{"compound": "Ga3Cd3Sb3Se2S", "space_group": "Cm", "method": "HSE", "computed E_g [eV]": 0.9}
{"compound": "BaRh2Sn2", "space_group": "I4/mmm", "method": "vdW-DF-cx", "DOS within ~0.2 eV of E_F [states/eV per atom]": 0.487}
{"compound": "SnAgPd2", "space_group": "Fm-3m", "method": "r2SCAN+rVV10", "DOS within ~0.2 eV of E_F [states/eV per atom]": 0.356, "average Fermi velocity [10⁵ m/s]": 10.11}
{"compound": "Ga5P4Sb", "space_group": "Imm2", "method": "PET-MAD-S 1.6 (machine-learned potential)", "Debye temperature from elastic constants [K]": 371.9}
{"compound": "ordered K0.5Na0.5LiSe", "space_group": "P4mm", "method": "GGA-PBEsol", "remark": "without LO-TO splitting", "highest optical phonon frequency at Γ [cm⁻¹]": 388}
{"compound": "Pb2Sc2STe4", "space_group": "R3m", "method": "r2SCAN+rVV10", "ΔE_f [eV atom⁻¹]": -1.0}
{"compound": "AlInO3", "space_group": "R3m", "system": "uniaxial strain ∥ [11-20]: +1%", "method": "r²SCAN", "strain energy [meV atom⁻¹]": 0.687, "tension-positive uniaxial stress [GPa]": 2.142}
{"compound": "PtCo3GeSi3", "space_group": "R3", "method": "PET-OMat-S (machine-learned potential)", "remark": "without LO-TO splitting", "highest optical phonon frequency at Γ [cm⁻¹]": 379}
{"compound": "SrPbBa2O4", "space_group": "Cmmm", "method": "optB88-vdW", "Debye temperature from elastic constants [K]": 322.1}
{"compound": "Ag4CaP2", "space_group": "Cmmm", "system": "at a pressure of 2.5 GPa", "method": "SOGGA", "average volume per atom [Å³ per atom]": 17}
{"compound": "B6Sb5P", "space_group": "P31m", "method": "r2SCAN+D3(BJ)", "average volume per atom [Å³ per atom]": 17}
{"compound": "ScSbO4", "space_group": "C2/m", "method": "SevenNet-l3i5 (machine-learned potential)", "lowest ω_opt(Γ) (< 0 if imaginary) [cm⁻¹]": 96.15}